First-principles data

1. SrTiO3 (Imma), -0.8% biaxial strain in the (001) plane: MACE-MPA-0 (machine-learned potential) strain energy 1.687 meV atom⁻¹, average in-plane normal stress (+ tensile, − compressive) -2.767 GPa